We ran SevenNet-l3i5 (machine-learned potential) on TiVGe2Si2 in P2 (2 + 2 superlattice) and found that its bulk modulus is 141 GPa.
We ran PET-OMat-S (machine-learned potential) on LaYRh2As2 in Imm2 (1 + 1 superlattice) and found that its bulk modulus is 107 GPa.
When Zn4S2TeSe in P-4m2 (1 + 1 superlattice) is calculated with Stillinger-Weber (force field), the bulk modulus is 90 GPa.
When orthorhombic ZrAlFe4 in Pmma (superlattice period 2 + 2) is calculated with MACE-MPA-0 (machine-learned potential), the bulk modulus is 155 GPa.
When monoclinic TaWGeSi3 in Cm is calculated with PET-MAD-S 1.6 (machine-learned potential), the bulk modulus is 169 GPa.
We ran MACE-MPA-0+D3(BJ) (machine-learned potential) on wurtzite gallium(III) arsenide and found that its bulk modulus is 76 GPa. Experimentally, GaAs (F-43m) has a bulk modulus of 75.5 GPa.
When monoclinic Co2AgZn in C2/m is calculated with PET-OMat-S (machine-learned potential), the bulk modulus is 130 GPa.
When monoclinic Ta2Nb4C3N3 in Pm (superlattice period 1 + 1) is calculated with MACE-MPA-0 (machine-learned potential), the bulk modulus is 328 GPa.
We ran PET-OMat-S (machine-learned potential) on orthorhombic CaMgAsBr in Pmm2 and found that its bulk modulus is 23 GPa.
When monoclinic Nb2TiCN2 in Pm is calculated with PET-OMAD-S (machine-learned potential), the bulk modulus is 248 GPa.
We ran PET-OMat-S (machine-learned potential) on hexagonal MgVAsP in P-6m2 (superlattice period 2 + 2) and found that its bulk modulus is 88 GPa.
We ran PET-OMat-S (machine-learned potential) on tetragonal MnFeNi in I4mm and found that its bulk modulus is 96 GPa.
We ran SevenNet-l3i5 (machine-learned potential) on Gd2LaYO6 in P3m1 (1 + 1 superlattice) and found that its bulk modulus is 127 GPa.
When CuNiInSb in P21 (2 + 2 superlattice) is calculated with SevenNet-0 (machine-learned potential), the bulk modulus is 89 GPa.
We ran SevenNet-0 (machine-learned potential) on monoclinic Co2Ni2GeSi3 in Pm and found that its bulk modulus is 172 GPa.
When tetragonal Li2BiSbS4 in P4/mmm (superlattice period 1 + 1) is calculated with MACE-MPA-0 (machine-learned potential), the bulk modulus is 61 GPa.